Simulation summary

LiGdTe2 (R-3m, no. 166) was studied in DFT (r2SCAN), where its net magnetic moment μ equals 0.00 μB/atom.

Within optB86b-vdW, SiSeS (P2_1/c, no. 14) is found to have a net magnetic moment μ of 0.00 μB/atom.

MgMo2O6 (P2_1/c, no. 14) was studied in hybrid DFT (HSE06), where its atomic volume equals 11.1 Å³/atom.

chalcopyrite BeSnAs2 (I-42d, no. 122) was studied in hybrid DFT (HSE06), where its HSE06 Fermi surface complexity factor for electrons equals 3.2, its HSE06 conduction-band effective mass in the light-mass direction equals 0.23 m0, its HSE06 electron effective mass along the heaviest direction equals 1.54 m0, its smallest HSE06 direct gap between the first and second conduction bands near the band edge equals 0.12 eV, its assured n-type complexity factor calculated with the HSE06 hybrid functional equals 3.2 and its assured electron density-of-states effective mass (HSE06) equals 0.69 m0.

Mn2FeSn3 (Cmmm, no. 65) was studied in DFT (r2SCAN), where its net magnetic moment μ equals 0.00 μB/atom.

The (331) surface plane of Ta2WOs (Fm-3m, no. 225) was studied in DFT (r2SCAN), where its γ_surf equals 3.52 J m⁻².

MgV2O4 (I4_1/a, no. 88) (temperature: 300) was studied in r2SCAN+U, where its four-phonon contribution to the total scattering rate of heat-carrying phonons at 300 K (BTE, r2SCAN+U) equals 3.0 % and its r2SCAN+U BTE phonon MFP at 50% thermal conductivity accumulation at 300 K equals 134.9 nm.

Li4Nb2O5 (Cmmm, no. 65) was studied in DFT (r2SCAN) (remark: the magnetic order is undecided), where its net magnetic moment μ equals 0.00 μB/atom.

Within DFT (r2SCAN), orthorhombic perovskite SrZrO3 (Pnma, no. 62) is found to have a λ (r2SCAN, electron doping of 0.05 e/atom) of 0.311, a r2SCAN logarithmically averaged phonon energy ħω_log with 0.05 added electrons per atom of 25.2 meV, an anisotropic T_c at a doping of 0.05 electrons per atom (r2SCAN) of 0.2 K and a T_c at 0.05 e/atom electron doping (r2SCAN) of 0.2 K.

The (210) surface plane of wurtzite-derived MgGeN2 was studied in DFT (r2SCAN) (remark: may be polar), where its γ_surf equals 2.05 J m⁻².

Ba2Ge3O8 (C2/m) was studied in DFT (r2SCAN), where its atomic volume equals 13.8 Å³/atom.

Within DFT (r2SCAN), the (010) surface plane of Sc2Si2O7 (P2_1/c, no. 14) is found to have a γ_surf of 1.10 J m⁻².

Cd3BeTe4 (P-43m, no. 215) was studied in DFT (r2SCAN), where its maximum directional lattice thermal conductivity at 300 K from the Boltzmann transport equation with r2SCAN equals 4.71 W/(m·K) and its κ_L(isotopically pure)/κ_L(natural) − 1 (r2SCAN, 300 K) equals 2.38 %.

The (10-10) surface plane of MgZn7O8 (P3m1, no. 156) was studied in DFT (r2SCAN), where its γ_surf equals 1.14 J m⁻².

Within DFT (r2SCAN), Ba3Sc4O9 (R-3m, no. 166) is found to have a ρ of 5.30 g/cm3, an E_compound − E_competing phases of -14 meV/atom and a cohesive energy per atom of 6.51 eV atom⁻¹.

Within HSE06+D3, ScGaS3 (Cmc2_1, no. 36) is found to have an atomic volume of 20.1 Å³/atom.

Within DD-RSH-CAM with spin-orbit coupling, YSbSe3 (Pnma, no. 62) is found to have a calculated band gap E_g of 1.43 eV.

The (611) surface plane of Ba4Bi3 (I-43d, no. 220) was studied in r2SCAN+rVV10, where its γ_surf equals 0.58 J m⁻².

Within Boltzmann equation in r2SCAN+rVV10, with Al's mass set to 114.8, Al2PbTe (I-42d, no. 122) (temperature: 300, mass of: Al, mass: 114.8) is found to have a relative coherence contribution to the lattice thermal conductivity at 300 K (BTE, r2SCAN, one element's mass changed) of 1.62 %, a relative weight of four-phonon processes in the scattering of heat-conducting phonons at 300 K after changing the mass of one atomic species (r2SCAN Boltzmann transport) of 16.5 %, a κ-weighted median phonon MFP at 300 K with mass substitution on one element (Boltzmann transport, r2SCAN meta-GGA) of 176.7 nm, an a-axis lattice thermal conductivity κ_lat at 300 K with mass substitution on one element (r2SCAN, phonon BTE) of 5.91 W/(m·K), a κ_L along b at 300 K (r2SCAN, phonon BTE, modified mass for one element) of 5.91 W/(m·K) and a phonon thermal conductivity in the c direction at 300 K from the BTE with r2SCAN force constants and one element assigned a different mass of 5.30 W/(m·K).

Within r2SCAN+rVV10, the (112) surface plane of Y4BiTe7 (P-4m2, no. 115) is found to have a work function φ of 4.30 eV.

Within DFT (r2SCAN), YRuCu (Pnma, no. 62) is found to have a bulk modulus B_0 of 117 GPa.

Within DFT (r2SCAN), Zr9W4Fe (P63/mmc) is found to have an enthalpy of formation of -0.01 eV atom⁻¹.

CsSm2CuS4 (Cmcm) was studied in r2SCAN+rVV10, where its shear elastic modulus equals 33 GPa and its elastic modulus equals 83 GPa.

AgIn2SbTe2 (I-4m2) was studied in hybrid DFT (HSE06), where its calculated minimum direct band gap equals 0.50 eV.